| Compound | Symmetry | System | Theory | Remark | Result | measured |
|---|---|---|---|---|---|---|
| Y2Se3 | Pnma | -1% biaxial strain in the (001) plane | rev-vdW-DF2 | - | lattice parameter a 10.99 angstrom; length of lattice vector b 3.965 angstrom; unit cell dimension c 11.01 angstrom; density ρ 5.741 g cm⁻³; avg. NN distance rNN 2.876 angstrom; shortest Y–neighbor distance in the first coordination shell 2.858 angstrom | unstrained Y2Se3 (Fddd): density = 5.13 g/cm³ |
| Tl2ZnTiS4 | C2/m | - | GGA-PBE | - | lattice parameter a 14.87 angstrom; length of lattice vector b 3.607 angstrom; unit cell dimension c 6.685 angstrom; density ρ 6.069 g cm⁻³; avg. NN distance rNN 2.588 angstrom; β (conventional cell) 97.08 deg | - |
| AsF5 | I4/m | - | PBE+D3(BJ) | doubtful | lattice parameter a 6.533 angstrom | - |
| Ga5AlSb6 | P3m1 | +0.75% biaxial strain in the (11-20) plane | r²SCAN | - | lattice parameter a 4.368 angstrom; unit cell dimension c 21.38 angstrom; density ρ 5.231 g cm⁻³; avg. NN distance rNN 2.665 angstrom; shortest Ga–neighbor distance in the first coordination shell 2.663 angstrom; longest Ga–neighbour distance in the first coordination sphere 2.676 angstrom | - |
| WNbO4 | Cmmm | - | GGA-PBEsol | - | lattice parameter a 6.977 angstrom; length of lattice vector b 7.038 angstrom; unit cell dimension c 2.762 angstrom; density ρ 8.344 g cm⁻³; avg. NN distance rNN 1.990 angstrom; shortest O–neighbor distance in the first coordination shell 1.950 angstrom | - |
| RbFeP3O9 | R3 | - | PBE+U | - | lattice parameter a 10.58 angstrom; unit cell dimension c 7.221 angstrom | - |
| Li4Co3WO8 | R-3m | - | PBE+U | - | lattice parameter a 6.059 angstrom; unit cell dimension c 14.56 angstrom | - |
| Al3NPAs | P3m1 | +1.5% uniaxial strain along [0001] | GGA-PBE | - | lattice parameter a 3.673 angstrom; unit cell dimension c 9.308 angstrom; density ρ 3.067 g cm⁻³; avg. NN distance rNN 2.168 angstrom; shortest Al–neighbor distance in the first coordination shell 1.908 angstrom; longest Al–neighbour distance in the first coordination sphere 2.481 angstrom | - |
| BaSrHf2O6 | Fm-3m | at 7.5 GPa | GGA-PBE | - | lattice parameter a 8.220 angstrom; density ρ 8.107 g cm⁻³; avg. NN distance rNN 2.225 angstrom; ⟨d⟩ from the Hf site to its 6 NNs 2.055 angstrom | - |
| SmCo4B4 | P4_2/n | - | GGA-PBE | - | lattice parameter a 7.009 angstrom; unit cell dimension c 3.798 angstrom | a = 7.037, c = 3.824 Å (298 K) |
| Pb3HfTi2O9 | Cmmm | at 4 GPa | LDA | - | lattice parameter a 5.548 angstrom; length of lattice vector b 16.64 angstrom; unit cell dimension c 3.950 angstrom; density ρ 9.472 g cm⁻³; avg. NN distance rNN 2.067 angstrom; shortest Hf–neighbor distance in the first coordination shell 1.975 angstrom | - |
| Zn5Ge | R32 | +1.5% biaxial strain in the (0001) plane | GGA-PBE | - | lattice parameter a 4.559 angstrom; unit cell dimension c 17.04 angstrom; density ρ 6.487 g cm⁻³; avg. NN distance rNN 2.649 angstrom; shortest Ge–neighbor distance in the first coordination shell 2.693 angstrom; longest Ge–neighbour distance in the first coordination sphere 2.693 angstrom | - |